Computed values

According to LAK on r2SCAN geometries, an O atom (bonded to 1 In and 2 Ga; 2.45 Å from the defect) at an O vacancy holding two H (charge 0; as two H on metals; the missing O was bonded to 2 In and 2 Ga; nearest metals In at 1.9 Å, Ga at 2.1 Å, In at 2.1 Å, Ga at 2.9 Å and Ga at 3.4 Å) in amorphous InGaO_x (In/Ga = 2/1) (remark: such values missed their lab check; a learned potential made the glass; includes a lasting rearrangement of the glass) has a C_Q(¹⁷O) of 5.40 MHz.
According to HSE06 hybrid DFT, the Pb_Mo defect in 2H-molybdenum ditelluride has a maximum stable charge state of 1 e.
According to r2SCAN meta-GGA, the Va_Sb-H_i complex in zinc-blende gallium antimonide in No. 216 (global-minimum configuration found for each charge state) (remark: not checked against measurements) has a (2+/0) transition level above the valence band of 0.01 eV, a pressure coefficient of the energy separation from the VBM up to the (+2/0) level of -106 meV/GPa and a ∂(E_CBM − ε(+2/0))/∂P of 248 meV/GPa.
At the DFT (PBEsol) level, W diffusion along the coincidence interface of Ru(0001) with N-terminated wurtzite AlN(000-1) (matched at 4:3 surface cells, rotated by 30°, AlN strained by 0.5% and 0.5%) (remark: the same calculation in r2SCAN missed its lab check; an idealized interface) shows a relative energy of substitutional W, referenced to the most stable W state there of 0.00 eV and a ΔE(W_Ru–V_Ru) vs. the lowest-energy W configuration there of 1.12 eV.
At the r2SCAN meta-GGA level, a Zn atom (neighbours O at 1.91, 1.96, 1.98 and 2.19 Å; nearest metal Zn at 2.87 Å; 4.74 Å from the defect) at an O vacancy holding one H (charge 0; as H on metal; the missing O was bonded to 1 Ga and 3 Zn; nearest metals Zn at 1.6 Å, Ga at 1.9 Å, Zn at 2.3 Å, Zn at 2.3 Å and Ga at 3.2 Å) in amorphous GaZnO_x (Ga/Zn = 1/5) (remark: not checked against measurements; a learned potential made the glass; it may ionize in a larger cell; the isotropic part lacks core polarization; this form is never the stable one in HSE06) shows an isotropic ⁶⁷Zn hyperfine coupling constant of 13.4 MHz, a zinc-67 principal hyperfine parameter A of smallest magnitude of 12.8 MHz, a ⁶⁷Zn hyperfine tensor eigenvalue of second-largest magnitude of 13.5 MHz and a largest-magnitude principal component of the zinc-67 hyperfine interaction of 14.0 MHz.
According to RPBE//rev-vdW-DF2, (chd)Ir* -> Ir* + chd* on iridium(100) (chd: 1,3-cyclohexadiene) (remark: the barrier may be too low, as DFT didn't follow the whole path; the saddle is mainly another motion than the bond's breaking) has a transition-state energy relative to the adsorbed reactant of 1.69 eV.
At the DD-r2SCAN level, the S_Ge defect in germanium-I (global-minimum configuration found for each charge state) shows a (2+/+) double donor level above the valence band of 0.12 eV, a pressure coefficient of the energy separation from the VBM up to the (+2/+1) level of 8 meV/GPa and a ∂(E_CBM − ε(+2/+1))/∂P of 41 meV/GPa. Experiment gives Ge (Fd-3m) a defect level below the conduction band of 280 meV (for S, double donor, neutral state D0 (0/+), substitutional).
According to PBEsol on HSE06 geometries, interstitial H (charge 0; spin moment 1 μB; 3.7 Å into the amorphous GeO2 from the interface; nearest its centre are H at 0.0 Å, O at 1.0 Å and O at 1.8 Å) in a stack of GeO2 on Ge(001) (remark: atoms' shifts narrowly missed their lab check; one small model of the interface; the H stays a proton, with its electrons on the stack's own atoms) has a defect-induced initial-state Ge 2p core-level shift for one atom 3.1 Å from the defect center of -0.49 eV, a defect-induced initial-state O 1s core-level shift for one atom 3.1 Å from the defect center of 0.21 eV, a defect-induced initial-state Ge 2p core-level shift for one atom 3.2 Å from the defect center of 0.20 eV, a defect-induced initial-state Ge 2p core-level shift for one atom 3.3 Å from the defect center of 0.09 eV, a defect-induced initial-state O 1s binding-energy shift averaged over 2 atoms 3.3 Å from the defect center of 0.10 eV and a defect-induced initial-state O 1s core-level shift for one atom 3.5 Å from the defect center of -0.02 eV.
At the PBEsol on rescaled r2SCAN geometries level, a free-standing 0.96 nm diameter [2-1-10] nanowire of Pd2Si in P-62m (33 atoms per repeat, as Pd22Si11) (remark: this method missed its lab check on elements' work functions; partly reconstructed from the ideal cut) shows an electron work function of 4.68 eV.
According to rev-vdW-DF2, S adatom (single, isolated) on monolayer h-BN (remark: the same calculation in r2SCAN+rVV10 missed its lab check on barriers; the search for paths was incomplete; assumes that the spin changes freely along the path) has a lowest-barrier direction's hop activation energy of 0.693 eV.
At the HSE06 ΔSCF on r2SCAN geometries level, the La_Zr-Y_Zr complex in ordered Hf0.5Zr0.5O2 in No. 7 (polar orthorhombic phase, Hf and Zr in alternate (001) planes, charge 0, atom: Y with 8 O at 2.11 to 3.06 Å, part of the defect) (remark: such values missed their lab check, which had only other elements) shows an Y 3d binding energy minus that of yttrium substituting for hafnium in charge state -1 of 0.33 eV.
At the transition-state theory on HSE06-D3(BJ)//r2SCAN+rVV10 with a ωB97M-V cluster correction level, the etch step (*C)2(*CH)CH + HF(g) → (*C)2CHF + *CH2 (HF breaking the C-C dimer bond) on diamond(100)-(2×1) with each dimer atom capped by one H (1.01 nm² surface cell) (remark: r2SCAN+rVV10 missed its lab check on barriers) shows a log10 of the reaction rate per free site in s⁻¹ from the gas phase at 1 Torr and 25 °C of -46.0, a log10 of the reaction rate per free site in s⁻¹ from the gas phase at 1 Torr and 250 °C of -24.7, a log10 of the reaction rate per free site in s⁻¹ from the gas phase at 1 Torr and 600 °C of -13.3 and a log10 k (k in s⁻¹, reaction from the adsorbed state, 25 °C) of -39.4.